Q: What does PBE0 give for tetragonal CuAgCl2 [P-4m2] (at 1 GPa)?
A: The calculated band gap E_g is 2.8 eV.